Simulation summary

Within r2SCAN+rVV10//rev-vdW-DF2, the reaction HI* + Br* → HBr* + I* on Mo(110) precovered with 6.2 I per nm² (1.12 nm² cell) (remark: not checked against measurements) is found to have a reaction energy (each species adsorbed separately) of -0.02 eV.

Within rev-vdW-DF2//r2SCAN+rVV10, the reaction Mo(CO)6 → Mo(CO)5* + CO on α-cristobalite SiO₂(101) at a coverage of 4.9 Cl nm⁻² (1.63 nm² of surface per supercell) (remark: not checked against measurements) is found to have a reaction energy (from the separated reactants to the adsorbed products) of 0.95 eV, a reaction energy (from the separated reactants to the separated products) of 1.08 eV and a desorption energy of the gaseous product of 0.13 eV.